crystal	space group	case	theory	remark	result
glassy Hf2Si2O5N2	-	one He atom, at one cell's bottleneck, in a ring of 2 Hf, 6 Si, 1 N and 7 O atoms, centred 1.97 Å from the nearest atom of the undisturbed glass, closest contact He to O 2.19 Å, at the transition state	r2SCAN+rVV10	a learned potential made the glass	harmonic vibrational frequency of the guest's highest mode with the glass atoms frozen 590 cm-1; 2nd highest harmonic frequency of the guest (host atoms fixed) 360 cm-1
Ru	Fm-3m	in shear on (001) along [110], other stresses relaxed	PBEsol	not checked against measurements; in r2SCAN an instability sets in before the peak	engineering shear strain at peak shear stress 21 %
amorphous Ga-Zn oxide (Ga:Zn = 2:1)	-	O atom (bonded to 1 Ga and 2 Zn; 3.69 Å from the defect) at an O vacancy holding one H (charge +1; as H on metal; the missing O was bonded to 2 Ga and 1 Zn; nearest metals Ga at 1.6 Å, Zn at 1.9 Å, Ga at 2.1 Å, Zn at 3.4 Å and Zn at 3.7 Å)	r2SCAN	not checked against measurements; a learned potential made the glass; without the cell's charged background, about 0.2 eV higher per unit of positive charge; with the core hole its sign may differ	initial-state O 1s core-level shift (CLS) from the mean O binding energy in the defect-free film -0.60 eV; initial-state O 1s core-level shift (CLS) from the same atom's binding energy in the pristine structure -0.36 eV
Be-doped Ge (Fd-3m, 6.8×10²⁰ cm⁻³, 1.56 at.% substitutional Be)	-	periodic array of neutral dopants, at the undoped r2SCAN lattice, no spin-orbit coupling, conduction band edge taken at L	TASK on r2SCAN geometries	not checked against measurements	EV(doped) − EV(undoped) with the host cores aligned 0.150 eV; remaining spectral weight at the top of the valence band 97 %; atom-projected weight of Be at the valence band edge EV 1.6 %; doping-induced conduction band edge shift (aligned at the host cores) 0.102 eV; spectral weight retained by the conduction band edge 97 %; Be contribution to the conduction band minimum 0.5 %
alpha-gallium nitride	-	In_Ga-Cd_Ga associate, charge 0, spin 1/2, about Cs symmetry, nucleus: Ga with 4 N at 1.93 to 1.95 Å, 1.95 Å from the atom with the most spin, mean of 2 alike	r2SCAN on HSE06 geometries	the isotropic part lacks core polarization; in a test radical the isotropic part was over 25% off the all-electron value	⁶⁹Ga isotropic hyperfine coupling -69.5 MHz; Ga-69 dipolar hyperfine constant A_dip (A∥ = A_iso + 2A_dip) 1.41 MHz
surface reaction Ta(CH3)3Cl2(a) → Ta(CH3)2Cl2(a) + CH3(a) on Si-terminated TaSi2(10-12) with Ta preadsorbed at 17.7 atoms nm⁻²	-	1.53 nm² cell	RPBE//rev-vdW-DF2	the surface itself rearranges; it may split as it lands; the layer has a lower arrangement that the search missed; the saddle is mainly another motion than the bond's breaking	energy barrier for the surface reaction from the adsorbed initial state 0.47 eV
alpha-cristobalite SiO2 (101) surface carrying 4.9 × 10¹⁴ single silanols/cm²	-	band of the symmetric Ru-C stretch of CH bonded to two C and Ru (one mode per cell) at the reacting site before the step O-Ru(C5H5)* + HCOOH → O-Ru(O2CH)* + CpH (earlier: RuCp2 binds at O-H and loses Cp as CpH), 1.6 nm² cell	rev-vdW-DF2	not checked against measurements; less sure, as it couples to atoms that were held	IIR per cell (E ⊥ surface) 8.0 km/mol
gas-phase dissociative ionization e⁻ + Mg(NH2)(NHtBu) → Mg(NH2) + NHtBu⁺ (rearranged) + 2 e⁻	-	-	r2SCAN-D4//ωB97X-D3(BJ)	not checked against measurements	Eth (thermochemical, 0 K) 8.10 eV
(010) YF3 with one additional YF3 unit	-	reaction Y* + 3 F* + 2 SiCl4(g) → YFCl2(g) + 2 SiFCl3(g) at the added Y atom (originally bonded to 6 F), 1.66 nm² cell	RPBE//r2SCAN+rVV10	r2SCAN+rVV10 missed its lab check on which materials etch	ΔE_rxn per atom removed (overall reaction) 1.13 eV
monoclinic zirconia	-	Ti_Zr, charge -1, spin 1/2, about C1 symmetry, nucleus: O with 2 Zr at 2.01 to 2.12 Å and 1 Ti at 2.05 Å, 2.05 Å from the atom with the most spin	r2SCAN on HSE06 geometries	-	¹⁷O CQ 0.69 MHz; net spin within the atom's Voronoi cell 0.016 electrons
orthorhombic Hf0.5Zr0.5O2 between TiN(111) electrodes with 5.6 more O per nm²	-	Ti atom (bonded to 1 H at 2.04 Å, 3 N at 2.07 to 2.10 Å and 2 O at 2.16 to 2.38 Å; bonded to the added H; in the electrode's outer plane that the polarization points away from) at H on O's site (1.2 Å outside the electrode's outer plane that the polarization points away from) in a stack	PBEsol ΔSCF on r2SCAN geometries	atoms' shifts narrowly missed their lab check; one small model of the interface; the oxide has a head-to-head domain wall	Ti 2p CLS vs. the same atom with the defect absent -0.30 eV; Ti 2p ΔBE, initial-state part (with defect minus without, same atom) -0.33 eV; final-state contribution to the Ti 2p core-level shift relative to the same atom without the defect 0.03 eV
amorphous In-Ga-Zn-O (In:Ga:Zn = 4:2:3)	-	O vacancy with one H 2.8 Å away (charge 0; as H on metal; the missing O was bonded to 2 In and 1 Ga; the metals nearest to the vacant site are Ga at 1.8 Å, Ga at 2.3 Å, In at 2.4 Å, Zn at 2.5 Å and In at 2.9 Å)	r2SCAN	not checked against measurements; a learned potential made the glass; it may ionize in a larger cell; this form is never the stable one in HSE06	standard deviation σ of the entire In, Ga and H hyperfine pattern in ESR 100.3 mT; standard deviation of the complete electron paramagnetic resonance line shape from hyperfine coupling to all indium, gallium and hydrogen nuclei but the single largest contributor 19.1 mT; PR_spin (fraction of cell, ≈170 atoms) 0.031
gas-phase reaction Nb(CH3O)5 + N2H4 → Nb(NH2NH)(CH3O)4 + CH3OH	-	-	transition-state theory with Eckart tunneling on ωB97M-V//ωB97X-D3(BJ)	this method missed its lab check on rates	log10 of the high-pressure-limit rate constant (cm³ molecule⁻¹ s⁻¹) at 100 °C -17.5; log10 of the high-pressure-limit rate constant (cm³ molecule⁻¹ s⁻¹) at 200 °C -17.0; log10 of the high-pressure-limit rate constant (cm³ molecule⁻¹ s⁻¹) at 300 °C -16.6; log10 of the high-pressure-limit rate constant (cm³ molecule⁻¹ s⁻¹) at 400 °C -16.3
InGaZnO4 (R3m) containing 3.1×10²¹ cm⁻³ of Ti_Zn defects (25% of Zn sites)	-	crystal with Ga and Zn in separate layers, periodic array of neutral dopants, at the undoped r2SCAN lattice, site symmetry m, no spin-orbit coupling	LAK on r2SCAN geometries	the same calculation in HSE06 missed its lab check; another form is close in energy, and other methods may prefer it	conduction-electron optical mass m_opt 0.656 m₀; plasma energy Ep without background dielectric screening 2.54 eV
Ga-Zn-O in the amorphous phase (Ga:Zn at. ratio 1:1)	-	O atom (bonded to 1 Ga and 3 Zn; 3.17 Å from the defect) at an O vacancy (charge +2; the missing O was bonded to 2 Ga and 1 Zn; nearest metals Zn at 1.5 Å, Ga at 2.1 Å, Ga at 2.9 Å, Zn at 3.1 Å and Ga at 3.3 Å)	LAK on r2SCAN geometries	such values missed their lab check; a learned potential made the glass; includes a lasting rearrangement of the glass	¹⁷O quadrupolar coupling constant C_Q 2.97 MHz
Si(100)-(2×1):F with one F on each dimer atom	-	etch step (*Si)SiF3 + Cl(g) → *Si• + SiClF3(g) (Cl• breaking the last Si-Si back bond; once the site has reacted with 2 F2), 1.18 nm² cell	HSE06-D3(BJ)//r2SCAN+rVV10 with a CCSD(T) cluster correction	this method missed its lab check on barriers; a barrierless path may exist; its electronic state is in doubt; semilocal DFT tends to lower or remove radicals' barriers	forward activation barrier starting from the adsorbed reactant 0.49 eV; backward barrier from the adsorbed product state 3.15 eV; largest cumulative energy rise from any state to a later one on the reaction and desorption pathway 0.49 eV
the aqueous equilibrium [Fe(C3H4N2)2(H2O)4]³⁺ ⇌ [Fe(C3H4N2)2(OH)(H2O)3]²⁺ + H⁺	-	ligand, in any protonation state: imidazole	ωB97M-V/C-PCM//B3LYP-D4 with no outer waters and a literature proton hydration energy	the same calculation in ωB97M-V/SMD missed its lab check	negative base-10 logarithm of the acid dissociation constant at 25 °C -10.1
Ir(CH2CHCH2)(CO)3 adsorbed on Ir(211) precovered with 7.7 NH per nm²	-	1.82 nm² cell	rev-vdW-DF2	an adsorbed state may be short-lived; it may split as it lands	minimum Ir(ads)-Ir(surf) bond distance 2.68 Å; d_min(C–Ir), adsorbate C to surface Ir 1.97 Å; longest Ir-C bond length in the adsorbate 2.16 Å; largest C-C bond length inside the adsorbate 1.48 Å; C–O bond distance in the adsorbate 1.19 Å
a single Au adatom on bare RuO2(110)	-	unreacted with the surface	r2SCAN+rVV10	this method missed its lab check; the slab's magnetism may be an artefact	adatom binding energy Eb, free-atom reference (positive = bound) 1.88 eV
RuTi	Pm-3m, cubic	Zn_Ti, rich limits set by the pure elements or spontaneous vacancies, ignoring other compounds	optB86b-vdW on r2SCAN geometries	not checked against measurements; may not be converged with the cell's size	dissolution energy of Zn from bulk Zn (Ru-rich) -0.73 eV; dissolution energy of Zn from bulk Zn (Ti-rich) 0.80 eV
reaction Ti(N(CH3)2)Cl* → TiCl* + N(CH3)2* on Si/Ti-terminated C54-TiSi2(131) (axes a < b < c)	-	-	harmonic transition-state theory on RPBE//rev-vdW-DF2	the saddle has no imaginary mode on a rigid slab	log10(k1/s⁻¹), forward step, T = 200 °C 0.1; log10(k1/s⁻¹), forward step, T = 300 °C 2.3; log10(k1/s⁻¹), forward step, T = 400 °C 3.9; 300 °C reverse rate constant per site at unit coverages, log10(k/s⁻¹) 9.6
hydroxylated monoclinic HfO2(-111) surface (2.3 terminal OH/nm², 2.3 bridging OH/nm²)	-	surface Hf atom (bonded to 6 O, and to O of the adsorbate; 1.9 Å below the adsorbate-free surface's top heavy atom; one of 2 alike) beside the adsorbed product of the step W(CO)6 → W(CO)5* + CO, coverage 0.76 per nm²	PBEsol ΔSCF on r2SCAN+rVV10 geometries	its lab check passed, but had no case like this; its calibration, in a metal, may not carry over; the product may have lower forms; less sure for a transition metal in a compound	BE(Hf 4f7/2) relative to E_vac of the surface prior to adsorption (single-line experimental calibration) 21.13 eV
dangling bond on a Ge atom back-bonded to three O atoms near the interface between nitrided GeO2 and Ge(001)	-	5.1 Å into the amorphous GeO2 from interface 1, total charge 0, reaction: Ge• + HF → Ge-F + H	HISS + transition-state theory with a kT/h prefactor	one path at one site in one model; the released atom ends up bonded, not free; an end point may not be fully relaxed; more than one step, with one saddle converged; not checked against measurements	base-10 logarithm of the zero-point-corrected forward rate in s⁻¹ at 125 °C -7.6; base-10 logarithm of the zero-point-corrected forward rate in s⁻¹ at 400 °C 1.0
zinc-blende GaAs	F-43m	Be on Ga's site next to Si on Ga's site, charge 0, Cs symmetry, atom: the defect's Si, with 4 As as neighbours	r2SCAN	-	largest eigenvalue of the on-site force-constant matrix (all other atoms held fixed) 12.1 eV/Å²; on-site IFC (intermediate axis, other atoms fixed) 11.8 eV/Å²; on-site IFC (softest axis, other atoms fixed) 11.6 eV/Å²